Calculated properties

[ωB97M-V//ωB97X-D3(BJ)] TaCl2Br2⁻ + Cl dissociation channel of isolated TaCl3Br2⁻ (remark: not checked against measurements): dissociation energy at 0 K = 4.24 eV
[r²SCAN+rVV10] bulk CoCl2 (R-3m), etch reaction CoCl2(s) + HNMe2(g) → CoCl(NMe2)(g) + HCl(g): overall reaction energy per atom removed = 3.14 eV
[ωB97M-V//ωB97X-D3(BJ)] metathesis reaction Co(CH2CHCH2)(CO)3 + Zn(C2H5)2 → Co(C2H5)(CO)3 + Zn(CH2CHCH2)(C2H5) in the gas phase (remark: not checked against measurements; the saddle lies below the separated products): activation enthalpy at 298 K (from separated reactants, singlet path) = 48.7 kJ/mol
[PBEsol on HSE06 geometries] monoclinic ZrO2 (P21/c, No. 14), arsenic-for-oxygen substitution (AsO), q = 0, S = 1/2, 3-fold coordinated O site with a mean Zr–O distance of 2.09 Å, approximate C1 symmetry (remark: this charge is never the stable one): net spin on all the As atoms = 0.50 electrons, net spin on all the O atoms = 0.35 electrons, net spin on all the Zr atoms = 0.15 electrons
[B2GP-PLYP-D3(BJ)//ωB97X-D3(BJ)] H⁻ formation from gaseous TaH2F3 by electron-induced ion-pair dissociation, leaving TaHF3⁺ (remark: not checked against measurements): thermochemical threshold energy at 0 K = 9.88 eV
[PBE0-D3(BJ)//ωB97X-D3(BJ)] dissociative electron attachment to gas-phase C2H5I forming CH3⁻ and CH2I, parent molecule: iodoethane (remark: not checked against measurements): thermochemical threshold energy at 0 K = 3.79 eV
[HSE06] polar Pca2₁ phase of ZrO2 with 12.5 cat.% Y and 12.5 cat.% Ta, σ = 0, single SQS configuration, Zr24Y4Ta4O64: mean static permittivity (at fixed strain) = 26.3, static permittivity along the long axis a (at fixed strain) = 21.7, static permittivity along b (at fixed strain) = 28.6, static permittivity along the polar axis c (at fixed strain) = 28.6
[r²SCAN] cubic Sc2O3 (Ia-3), interstitial Na, in the lowest form on its migration path (remark: not checked against measurements): lowest principal value of the elastic dipole (positive if it expands the crystal) (charge +1, Fermi level at the valence band top) = 8.1 eV, middle principal value of the elastic dipole (positive if it expands the crystal) (charge +1, Fermi level at the valence band top) = 8.1 eV, highest principal value of the elastic dipole (positive if it expands the crystal) (charge +1, Fermi level at the valence band top) = 8.4 eV
[RPBE//rev-vdW-DF2] the reaction Ti(CH3)2Cp2* → Ti(CH3)2(Cp)* + (Cp)* on Al-terminated Al3Ti(110) (remark: this method puts whole depositions too far uphill): reaction energy (each species adsorbed separately) = 0.11 eV
[transition-state theory on PBE0-D3(BJ)] gas-phase reaction GeEt2 → GeHEt + C2H4 (remark: not checked against measurements; the saddle lies below the separated products): log10 of the high-pressure rate constant in s⁻¹ (200 °C) = 3.5, log10 of the high-pressure rate constant in s⁻¹ (300 °C) = 6.0, log10 of the high-pressure rate constant in s⁻¹ (400 °C) = 7.7
[r²SCAN+rVV10] 4H-SiC(0001), with one H on each top Si atom, after adsorbing 6.1 O per nm², 0.98 nm² supercell (remark: a rebuilt layer, which a real surface needn't reach; on the hexagonally stacked one of this polytype's two terraces; this coverage is unstable against its neighbours, or a lower structure was missed): mean Bader charge (added O bonded to 2 Si, with at least one of those over 0.6 Å above it) = -1.70 e, mean O-Si bond length (added O bonded to 2 Si, with at least one of those over 0.6 Å above it) = 1.614 Å
[optB88-vdW on rev-vdW-DF2 geometries] pristine TiN(100), ordered monolayer of the phosphonic acid C12H27O3P (R-PO(OH)2 → RPO3* + H2, R = dodecyl), surface density 4.48 molecules per nm², 2 in each cell (remark: not checked against measurements; noisy by about 0.05 eV): work function of the uncoated surface = 3.19 eV
[PBEsol (partly with r²SCAN force constants) + T-matrix and Boltzmann transport] C (Fd-3m), Cr on C's site, neutral, 2 unpaired electrons, 1e20 defects/cm³ (remark: the same calculation in r2SCAN missed its lab check; leaves out scattering by the defect's spin or reorientation; from a small supercell, whose images affect the defect strongly): mean phonon-defect scattering rate from the force-constant change alone (4 THz) = 0.54 ns⁻¹, mean phonon-defect scattering rate from the force-constant change alone (6 THz) = 3.2 ns⁻¹, mean phonon-defect scattering rate from the force-constant change alone (8 THz) = 15 ns⁻¹, mean phonon-defect scattering rate from the force-constant change alone (12 THz) = 310 ns⁻¹, mean phonon-defect scattering rate from the force-constant change alone (16 THz) = 170 ns⁻¹, mean phonon-defect scattering rate from the force-constant change alone (24 THz) = 100 ns⁻¹
[LAK on r²SCAN geometries] amorphous oxide with a metal composition of In:Ga:Zn = 5:1:6, O atom (bonded to 2 In and 2 Zn at 1.97 to 2.24 Å), quenched, defect-free, sample ID 3 (remark: such values missed their lab check; a learned potential made the glass; the sign means little, as η is near 1): quadrupole coupling C_Q of ¹⁷O = 1.97 MHz
[PBE0-D3(BJ)] gas-phase reaction VI2 → VI + I: bond dissociation enthalpy at 298 K = 312.3 kJ/mol, reaction entropy at 298 K and 1 bar = 127 J/(mol K)
[ωB97X-D3(BJ)] gaseous SnH⁻, triplet, anion of: tin monohydride: Hirshfeld charge on the Sn atom = -0.79 e, Hirshfeld charge on the H atom = -0.21 e, Hirshfeld spin population on the Sn atom = 1.95, Hirshfeld spin population on the H atom = 0.05